First-principles data

When atomic Cl coadsorbed with a pre-existing O adlayer (8.9 atoms nm⁻²) on Si-terminated Mo3Si(110) (slab cell with a surface area of 1.35 nm²) is calculated with optB88-vdW//rev-vdW-DF2 (remark: the same calculation in rev-vdW-DF2 missed its lab check on clean surfaces; the surface itself rearranges; the layer has a lower arrangement that the search missed), the E_ads (negative if bound) is -3.66 eV. When CF3 on the fully Si–H terminated Si(111) surface (molecular adsorption, coverage 0.87 nm⁻²) is calculated with HSE06-D3//r²SCAN+rVV10 (remark: not checked against measurements; at best metastable, as a reacted form is lower in r2SCAN+rVV10; a bond of the surface opens), the adsorption energy E_ads (negative = exothermic) is -0.26 eV. When Si3H8 adsorbate on the Si-terminated (011) surface of IrSi (axis setting b < a < c) precovered with 8.9 Cl atoms per nm² (slab cell with a surface area of 1.57 nm²) is calculated with RPBE//rev-vdW-DF2 (remark: the same calculation in rev-vdW-DF2 missed its lab check on clean surfaces), the E_ads (negative if bound) is 0.25 eV. We ran rev-vdW-DF2 on SiH3Cl adsorbed on Si-terminated PtSi(011) (axes b < a < c) precovered with 3.8 CH2CHCH2 per nm² (slab cell with a surface area of 1.58 nm²) (remark: this method missed its lab check on clean surfaces) and found that its E_ads (negative if bound) is -0.35 eV and its shift in adsorption energy vs. the clean surface (positive if weaker) is -0.03 eV.